Computed values

## monoclinic In2Po5 (C2/m, No. 12), 2D form, 1-layer slab
r²SCAN+D3(BJ) results
electron effective mass m*: 0.23 m_0

## triclinic Cs2Al2As2O9 (P-1, No. 2), substitutional P impurity at the As site, on 1 of 8 sublattice sites
PBE0-1/3 results
calculated maximum gap around the Fermi energy: 7.520 eV
calculated HOMO-LUMO gap: 7.520 eV